DFT results

We ran hybrid DFT (HSE06) on orthorhombic sodium aluminum tetrafluoride (NaAlF4) (Cmcm, No. 63) and found that its optical dielectric constant is 1.80, its refraction index is 1.34, its optical anisotropy Δn is 0.005, its optical reflectivity at photon energies below Eg is 0.021 and its αe is 3.56 Å³ per formula unit.
When electrons in Ba2PdTiO6 (Fm-3m) is calculated with HSE06 + spin-orbit coupling, the Seebeck coefficient S at T = 300 K and doping concentration 1e+18 cm⁻³ is -619 uV/K, the Seebeck coefficient S at T = 300 K and doping concentration 1e+19 cm⁻³ is -421 uV/K, the Seebeck coefficient S at T = 300 K and doping concentration 1e+20 cm⁻³ is -223 uV/K and the Seebeck coefficient S at T = 300 K and doping concentration 1e+21 cm⁻³ is -49 uV/K.
We ran DFT (r2SCAN) on orthorhombic MgCd2O3 (Cmc21, No. 36) (remark: signs depend on the cell's orientation) and found that its piezoelectric stress coefficient e15 is -0.43 C/m2, its piezoelectric stress coefficient e24 is -0.43 C/m2, its piezoelectric stress coefficient e31 is -0.64 C/m2, its piezoelectric stress coefficient e32 is -0.64 C/m2 and its piezoelectric stress coefficient e33 is 1.69 C/m2.
We ran DFT (r2SCAN) on orthorhombic GdYScSbO7 (Imma, No. 74) and found that its phonon cutoff frequency is 814 cm-1, its average phonon frequency is 350 cm-1, its TD derived from the average phonon frequency is 672 K, its widest gap in the phonon density of states is 10 cm-1, its ZPVE is 65.1 meV/atom and its specific heat at constant volume at 298 K is 0.404 J/g·K.
We ran r²SCAN+U on orthorhombic CaTi2O4 (Cmcm, No. 63) (at 300 K) and found that its phonon frequency below which 50% of the heat is carried is 104 cm-1 and its phonon frequency below which 90% of the heat is carried is 280 cm-1.
When rhombohedral CaPd(BO3)2 (R-3, No. 148) (at 600 K) is calculated with DFT (r2SCAN), the v_median of heat carriers along the axis of largest κ is 3.2 km/s and the median relaxation time τ of the heat carriers in the direction of maximum thermal conductivity is 5.1 ps.
We ran DFT (r2SCAN) on InMoSbO6 (P42nm) and found that its root-mean-square displacement of indium along the c axis at 298 K is 0.055 Å, its 298 K rms displacement ⟨u_⊥c²⟩^(1/2) of indium atoms is 0.066 Å, its root-mean-square displacement of molybdenum along the c axis at 298 K is 0.051 Å, its 298 K rms displacement ⟨u_⊥c²⟩^(1/2) of molybdenum atoms is 0.057 Å, its root-mean-square displacement of antimony along the c axis at 298 K is 0.050 Å and its 298 K rms displacement ⟨u_⊥c²⟩^(1/2) of antimony atoms is 0.056 Å.
When trigonal Fe3Co4Ge2 (P-3m1, No. 164) is calculated with DFT (PBEsol), the a-axis resistivity at 300 K is 7.7 uOhm cm and the ρ (I ∥ c) at 300 K is 13 uOhm cm.
We ran DFT (r2SCAN) on Ba3CaNb2O9 (P-3m1) and found that its shortest Nb–O distance is 1.91 Å, its shortest Ca–O distance is 2.27 Å and its shortest Ba–O distance is 2.92 Å.
When tetragonal CuGa2AsTe2 (I-4m2, No. 119) (at 300 K) is calculated with r²SCAN+rVV10, the frequency below which phonons contribute 50% of κL in 100 nm grains is 60 cm-1 and the frequency below which phonons contribute 90% of κL in 100 nm grains is 114 cm-1.
When La6Sb4O12Te3 (Fd-3m) is calculated with DFT (r2SCAN) (remark: without LO-TO splitting), the highest phonon wavenumber at q = 0 (without LO–TO splitting) is 639 cm-1.
We ran DFT (r2SCAN) on rhombohedral lanthanum(III) selenate (La2(SeO4)3) (R-3c, No. 167) and found that its Fröhlich coupling constant α for holes is 13.8 and its average LO phonon energy is 48 meV.